DFT results

cubic Mo in #229, pair of substitutional tungsten (replacing molybdenum) and interstitial hydrogen atoms, 108-site supercell, 1.84 Å apart, sharing 2 host neighbours, H beside 3 Mo by DFT (r2SCAN) -> shortest H-Mo distance 1.83 Å